Crystal  Case  Theory  Remark  Share of the named motion in the band [%]
amorphous SiO$_2$ after drying (1.4 free OH/nm², with strained, exposed Si)  band of the rock of CH3 bonded to Si (mixed with the antisymmetric Si-C stretch of CH3 bonded to Si; the 2nd highest in wavenumber of 3 such; 2 modes per cell) at the reacting site after the step O-H* + SiMe3(NMe2) → O-SiMe3* + HNMe2, cell area 1.5 nm²  r2SCAN+rVV10  one small patch, and a learned potential made the glass; the product may have lower forms  67